Be on the Ga site at the 180° domain boundary on the (213̄0) plane in wurtzite GaN, kinked IDB*, kink spacing 2½ cells, migrating by kink motion, charge state -1, one defect per 87 Å² of wall / r2SCAN on r2SCAN+rVV10 geometries (remark: not checked against measurements; uncorrected for its images' field, which can attract the wall) / easier-direction activation barrier for a domain-wall step across the defect: 1.086 eV / energy barrier for the domain wall to step through the defect in the harder direction: 1.087 eV / maximum cumulative energy rise as the domain wall passes the defect, easier direction: 1.279 eV / overall activation energy for the domain wall to cross the defect, harder direction: 1.279 eV
tetragonal PbTiO₃ with Sr replacing Pb at the 180° domain wall on (110), a and b constrained to SrTiO₃ substrate values, total defect charge q = 0, defect at x, y, z = (0, 0, 0) in the non-polar parent phase cell, one per 91 Å² of wall area / PBEsol on r2SCAN+rVV10 geometries (remark: not checked against measurements) / easier-direction activation barrier for a domain-wall step across the defect: 0.284 eV / energy barrier for the domain wall to step through the defect in the harder direction: 0.285 eV / maximum cumulative energy rise as the domain wall passes the defect, easier direction: 0.407 eV / overall activation energy for the domain wall to cross the defect, harder direction: 0.407 eV / domain-wall motion barrier without the defect, for the same wall area: 0.330 eV
Zr dopant on the Hf site at the 180° (110) domain wall in orthorhombic Pca2_1 HfO₂, tetragonal sense reversed at the wall, polar layers in step, q = 0, defect at (0, 0, 0) of the non-polar parent cell, 73 Å²/defect of wall, moving wall with O passing the cation plane / HSE06 on r2SCAN+rVV10 geometries (remark: not checked against measurements; depends on the cell's width) / easier-direction activation barrier for a domain-wall step across the defect: 0.290 eV / energy barrier for the domain wall to step through the defect in the harder direction: 0.295 eV / maximum cumulative energy rise as the domain wall passes the defect, easier direction: 0.310 eV / overall activation energy for the domain wall to cross the defect, harder direction: 0.312 eV / domain-wall motion barrier without the defect, for the same wall area: 0.308 eV
Si in place of Al paired with C in place of N at the 180° domain wall on (11-20) in wurtzite AlN, the armchair inversion boundary, charge 0, defect at (0.333, 0.667, 0) and (0.333, 0.667, -0.5) of the non-polar parent's cell, one defect per 107 Å² of wall, wall moving held flat / PBEsol on r2SCAN+rVV10 geometries (remark: not checked against measurements) / easier-direction activation barrier for a domain-wall step across the defect: 1.262 eV / energy barrier for the domain wall to step through the defect in the harder direction: 1.928 eV / maximum cumulative energy rise as the domain wall passes the defect, easier direction: 1.912 eV / overall activation energy for the domain wall to cross the defect, harder direction: 2.614 eV / domain-wall motion barrier without the defect, for the same wall area: 1.873 eV